DFT results

Measurements on SiO2 (I-42d) find a = 5.07, c = 7.17 Å (β-cristobalite). Measurements on SiO2 (amorphous, fused quartz fiber) find a density of 2.2 g/cm³. β-cristobalite SiO2 [I-42d] was studied in r²SCAN, where its D_calc equals 2.213 g/cm^3, its avg. NN distance rNN equals 1.613 Å, its a-axis lattice constant equals 4.962 Å, its cell length c equals 7.325 Å and its mean nearest-neighbour (NN) distance of oxygen for a coordination number of 2 equals 1.613 Å.
Within HSE06, KTlBa2Br6 [R3] is found to have a D_calc of 3.795 g/cm^3, an avg. NN distance rNN of 3.233 Å, an a-axis lattice constant of 8.345 Å, a cell length c of 21.72 Å and an average nearest-neighbor distance at the 6-coordinate Ba site of 3.228 Å.